Simulation summary

r2SCAN+rVV10 predicts that a neutral Te vacancy in Pb2Sb2Te5 (P-3m1) (Te-rich) has an E_form of 1.90 eV.